r²SCAN run on Ca3Ag2Zn2P4 (P-3m1) finished: density of states within about 0.4 eV of the Fermi energy = 0.069 states/eV per atom
HSE06 run on CaLa2InS (P4/mmm) finished: density of states within about 0.4 eV of the Fermi energy = 0.440 states/eV per atom, maximum phonon frequency at Γ (simulation cell) = 389.8 1/cm
LDA run on TiOs (R-3m) finished: density of states within about 0.4 eV of the Fermi energy = 0.224 states/eV per atom
PBEsol run on Ca2PdZn2 (C2/m) finished: density of states within about 0.4 eV of the Fermi energy = 0.525 states/eV per atom
BEEF-vdW run on WMoRuNi (P-1) finished: density of states within about 0.4 eV of the Fermi energy = 0.690 states/eV per atom
HISS run on Cr2NiPtN (P4/mmm) finished: density of states within about 0.4 eV of the Fermi energy = 0.352 states/eV per atom, spin polarization around the Fermi energy = 11.24 %, largest local magnetic moment (spin contribution) = 3.144 Bohr magnetons
optB88-vdW run on TaNb2Hg6In3 (Cmmm) finished: density of states within about 0.4 eV of the Fermi energy = 0.557 states/eV per atom
r2SCAN+D3(BJ) run on ordered BaZn0.5Cd1.5AlSi (C2) finished: density of states within about 0.4 eV of the Fermi energy = 0.287 states/eV per atom
HSEsol run on YAg2GaSi (Cmcm) finished: density of states within about 0.4 eV of the Fermi energy = 0.276 states/eV per atom, mixing enthalpy with respect to I4/mmm YAg2Si2 and I4/mmm YAg2Ga2 = -6.223 meV per atom
LDA run on ordered GeS0.5Se1.5 (C2/m) finished: density of states within about 0.4 eV of the Fermi energy = 0.311 states/eV per atom
HSE12 run on ordered ZrTe0.5Se0.5 (Imma) finished: density of states within about 0.4 eV of the Fermi energy = 0.448 states/eV per atom
HSE03 run on Mn3PdPt2Ni6 (C2/m) finished: density of states within about 0.4 eV of the Fermi energy = 0.336 states/eV per atom, spin polarization around the Fermi energy = -35.61 %, largest local magnetic moment (spin contribution) = 4.266 Bohr magnetons, mixing enthalpy with respect to P4/mmm MnPtNi2 and P4/mmm MnPdNi2 = -3.584 meV per atom